LiAs$_2$O$_6$ (C2/m)
functional: r2SCAN+rVV10
volumetric mass density: 4.80 g/cm3
energy above the lowest-energy combination of other phases: 127 meV/atom
atomization energy per atom: 4.11 eV/atom

AgSe (R$\bar{3}$m)
functional: r2SCAN+D4
volumetric mass density: 6.26 g/cm3
energy above the lowest-energy combination of other phases: 124 meV/atom
N(E$_F$): 0.35 per eV per atom

K2PtCl6-type Rb$_2$TiCl$_6$
functional: r2SCAN+rVV10
volumetric mass density: 3.00 g/cm3
energy above the lowest-energy combination of other phases: -123 meV/atom
atomization energy per atom: 3.80 eV/atom
experimental value: density = 2.92 g/cm³ (298 K)

Pd2H3 (Fdd2)
functional: r²SCAN
volumetric mass density: 8.67 g/cm3
energy above the lowest-energy combination of other phases: 78 meV/atom
atomization energy per atom: 3.05 eV/atom
N(E$_F$): 0.20 per eV per atom

LiBeSb (R3m)
functional: r2SCAN+rVV10
volumetric mass density: 4.54 g/cm3
energy above the lowest-energy combination of other phases: -8 meV/atom
atomization energy per atom: 3.10 eV/atom

Cu2TaNb3O11 (C2/c)
functional: r2SCAN+U
volumetric mass density: 6.05 g/cm3

zincblende Sn$_{0.5}$Ge$_{0.5}$
functional: r²SCAN
volumetric mass density: 5.52 g/cm3
energy above the lowest-energy combination of other phases: 30 meV/atom
atomization energy per atom: 3.54 eV/atom
N(E$_F$): 0.00 per eV per atom

Al$_4$V$_2$O$_{11}$ (P321)
functional: r2SCAN+D4
volumetric mass density: 3.47 g/cm3
energy above the lowest-energy combination of other phases: 99 meV/atom

LuPaO$_4$ (R$\bar{3}$m)
functional: r²SCAN
volumetric mass density: 10.27 g/cm3
energy above the lowest-energy combination of other phases: 18 meV/atom
atomization energy per atom: 7.64 eV/atom

Zn$_2$Ga$_{10}$SiAs$_2$Te$_{13}$ (P1)
functional: r2SCAN+rVV10
volumetric mass density: 5.44 g/cm3
atomization energy per atom: 3.14 eV/atom

Li$_{12}$Al$_3$Si$_4$ (I$\bar{4}$3d)
functional: PBEsol
volumetric mass density: 1.62 g/cm3
energy above the lowest-energy combination of other phases: 104 meV/atom
N(E$_F$): 0.32 per eV per atom

Cu$_3$GaSe$_4$ (Pmn2$_1$)
functional: r²SCAN
volumetric mass density: 5.70 g/cm3
energy above the lowest-energy combination of other phases: 14 meV/atom
atomization energy per atom: 3.46 eV/atom
N(E$_F$): 0.66 per eV per atom

Sr$_2$W$_2$O$_7$ (C2/c)
functional: r2SCAN+U
volumetric mass density: 7.30 g/cm3
energy above the lowest-energy combination of other phases: 79 meV/atom

Al4Si (R-3m)
functional: r²SCAN
volumetric mass density: 2.93 g/cm3
energy above the lowest-energy combination of other phases: 128 meV/atom
atomization energy per atom: 3.69 eV/atom
N(E$_F$): 0.37 per eV per atom

YSc3B8 (P6/mmm)
functional: r²SCAN
volumetric mass density: 4.07 g/cm3
energy above the lowest-energy combination of other phases: 11 meV/atom
atomization energy per atom: 6.29 eV/atom
N(E$_F$): 0.28 per eV per atom

GaAlSe$_3$ (Pnma)
functional: r2SCAN+rVV10
volumetric mass density: 4.64 g/cm3
energy above the lowest-energy combination of other phases: 4 meV/atom
atomization energy per atom: 3.82 eV/atom

SbAsTe$_3$ (Pnma)
functional: r2SCAN+rVV10
volumetric mass density: 6.08 g/cm3
energy above the lowest-energy combination of other phases: 11 meV/atom
atomization energy per atom: 2.73 eV/atom

Na$_3$(CN$_2$)(N$_3$) (Cm)
functional: r²SCAN
volumetric mass density: 2.03 g/cm3
atomization energy per atom: 4.16 eV/atom

BeZnC (F-43m)
functional: r²SCAN
volumetric mass density: 5.18 g/cm3
energy above the lowest-energy combination of other phases: 544 meV/atom
atomization energy per atom: 3.90 eV/atom

delta-TaN (Fm$\bar{3}$m)
functional: r²SCAN
volumetric mass density: 15.24 g/cm3
energy above the lowest-energy combination of other phases: 397 meV/atom
atomization energy per atom: 7.33 eV/atom
N(E$_F$): 0.37 per eV per atom
experimental value: density = 15.6 g/cm³ (δ, fcc); TaN (hexagonal, P-62m): cohesive energy = 7.8 eV per atom (atomization enthalpy at 298 K, thermochemical cycle)

Na$_2$CaTe (I4/mmm)
functional: r2SCAN+rVV10
volumetric mass density: 2.44 g/cm3
energy above the lowest-energy combination of other phases: 76 meV/atom
atomization energy per atom: 2.63 eV/atom
N(E$_F$): 0.30 per eV per atom

GaV$_3$O$_9$ (C2/c)
functional: r²SCAN
volumetric mass density: 3.12 g/cm3
energy above the lowest-energy combination of other phases: 5 meV/atom
atomization energy per atom: 5.67 eV/atom

Sc$_3$HfAs$_4$ (Pm$\bar{3}$m)
functional: r²SCAN
volumetric mass density: 6.31 g/cm3
energy above the lowest-energy combination of other phases: 7 meV/atom
atomization energy per atom: 5.24 eV/atom
N(E$_F$): 0.22 per eV per atom

Pb$_2$LaMo$_3$O$_{12}$ (P$\bar{1}$)
functional: r2SCAN+U
volumetric mass density: 6.48 g/cm3
energy above the lowest-energy combination of other phases: 16 meV/atom

TiV2O7 (P21/c)
functional: r2SCAN+U
volumetric mass density: 2.46 g/cm3
energy above the lowest-energy combination of other phases: 22 meV/atom

Sr$_3$HfV$_2$O$_9$ (P$\bar{3}$m1)
functional: r²SCAN
volumetric mass density: 6.27 g/cm3
energy above the lowest-energy combination of other phases: 26 meV/atom
atomization energy per atom: 6.33 eV/atom
N(E$_F$): 0.16 per eV per atom

CoBe$_4$B (R3m)
functional: r²SCAN
volumetric mass density: 4.01 g/cm3
atomization energy per atom: 4.57 eV/atom

NbV$_3$O$_4$(AsO$_4$)$_4$ (P4)
functional: r2SCAN+rVV10
volumetric mass density: 4.44 g/cm3
energy above the lowest-energy combination of other phases: 9 meV/atom
atomization energy per atom: 5.17 eV/atom

CsMnCrF$_7$ (C2)
functional: r2SCAN+U
volumetric mass density: 4.12 g/cm3
energy above the lowest-energy combination of other phases: 21 meV/atom

ZnGa$_4$P$_4$S (R3m)
functional: r2SCAN+rVV10
volumetric mass density: 4.16 g/cm3
energy above the lowest-energy combination of other phases: 15 meV/atom
atomization energy per atom: 3.70 eV/atom

LiLa$_3$Y$_3$Al$_3$Se$_{14}$ (P1)
functional: r2SCAN+rVV10
volumetric mass density: 5.33 g/cm3
energy above the lowest-energy combination of other phases: 11 meV/atom
atomization energy per atom: 5.03 eV/atom

Ag$_2$CdSiTe$_4$ (Pmn2$_1$)
functional: r²SCAN
volumetric mass density: 5.70 g/cm3
energy above the lowest-energy combination of other phases: -4 meV/atom
atomization energy per atom: 2.80 eV/atom